Simulation summary

cadmium mercury zinc telluride Cd3HgZnTe5 (Cm, monoclinic), (010) slab, d_slab = 4.5 Å; GGA-PBEsol; mean distance to the nearest neighbour: 2.673 Å; distance between the film's outermost nuclei: 2.971 Å; shortest distance between two atoms: 2.552 Å
barium gallium nitride Ba3GaN3, (0001)-oriented film, slab thickness of about 8 Å, indexed in the ordered cell, Ga atoms nearest the surface replaced with Al; HSE06; ionization potential: 3.35 eV
Nb2C (P-3m1), (10-10) surface, 8.1 Å film; GGA-PBE; mean distance to the nearest neighbour: 2.148 Å; distance between the film's outermost nuclei: 6.724 Å; shortest distance between two atoms: 2.098 Å
ScSi2NbTe8 (Cm, monoclinic), neutral Si-site vacancy (next to 1 Nb and 3 Te), 36-atom cell, chemical potentials of the pure elements; GGA-PBEsol; formation energy: 1.52 eV
Zr2Ti3N5 (C2/m), (100) surface, 18.0 Å film; GGA-PBE; surface energy: 2.55 J/m²
rutile NiF2, neutral F-site vacancy, 24-atom supercell; GGA-PBE (remark: doubtful: the moment doesn't fit the electron count, so bands are partly filled on this k-mesh); theoretical widest gap near the Fermi level: 0.433 eV; theoretical gap between filled and empty levels: 0.000 eV [lab value: undoped NiF2 (P42/mnm): band gap = 9.0 eV]
AlGa2NAs2 (Imm2, orthorhombic), (100) slab, d_slab = 5.6 Å; GGA-PBEsol; surface energy: 0.84 J/m²
gallium aluminum oxide GaAlO3 (R-3, rhombohedral), (10-11) slab, d_slab = 8.1 Å; GGA-PBEsol; electron affinity: 4.51 eV
CoFe (Pm-3m), (110) surface, 9.9 Å film; GGA-PBEsol; work function: 4.98 eV
Cd3Se2S (Cmc21, orthorhombic); r²SCAN; volume: 27.7 Å³ per atom
indium aluminum oxide InAlO3 (P63/mmc, hexagonal), (10-10) slab, d_slab = 8.5 Å; GGA-PBEsol; mean distance to the nearest neighbour: 1.906 Å; distance between the film's outermost nuclei: 7.670 Å; shortest distance between two atoms: 1.751 Å
intermetallic Ta2Ga3 (P4/m, tetragonal), Ga-site In (next to 4 Ga and 8 Ta), 1-in-18 replacement; LDA; density of states within about 0.4 eV of the Fermi level: 0.468 states/eV per atom